Calculated properties

crystal & space group & functional & electron mean free path λ (300 K) [nm] \\
\hline
SnCa$_3$N & Pm-3m & DFT-PBEsol & 4.335 \\
LiBa & Pm-3m & DFT (r2SCAN) & 4.806 \\